Simulation summary

Calculations on an O atom (of a hydroxyl; neighbours Zn at 1.94 Å (which has 4 O), Zn at 2.12 Å (4 O), In at 2.32 Å (5 O); H at 0.995 Å; 0.99 Å from the defect) at interstitial H (charge -1; as a hydroxyl; nearest metals Zn at 2.3 Å, Zn at 2.4 Å, Ga at 3.0 Å, In at 3.0 Å and Zn at 3.0 Å) in reduced-density amorphous InGaZnO4 (ρ = 5.53 g cm⁻³) with LAK on r2SCAN geometries (remark: such values missed their lab check; a learned potential made the glass; metals trap two of the electrons, and in HSE06 such forms are almost never as stable as charge +1; includes a lasting rearrangement of the glass; the sign means little, as η is near 1) yield a ¹⁷O quadrupolar coupling constant C_Q of -4.93 MHz and a quadrupolar asymmetry of 0.80.